Simulation summary

When orthorhombic Sc2 Se2 Te1 [Immm] is calculated with MACE-MPA-0+D3(BJ) (machine-learned potential), the V/N is 25 A^3/atom. We ran r²SCAN+D3(BJ) on monoclinic Br4 Mg1 V1 [P2/m] and found that its V/N is 26 A^3/atom. We ran r²SCAN+rVV10 on cubic Ga1 Ni1 Pd1 Ti1 [F-43m] and found that its formation energy is -0.6 eV atom⁻¹. We ran DFT-PBEsol on Fe3GaAl2 [P4/mmm] (-1.2% biaxial strain in the (001) plane) and found that its D(E) averaged from about 0.2 eV below to about 0.2 eV above E_F is 1.084 states/eV per atom, its degree of spin polarisation around E_F is -70.82 %, its largest local magnetic moment (spin contribution) is 0.783 μ_B and its strain energy E_s is 2.674 meV atom⁻¹.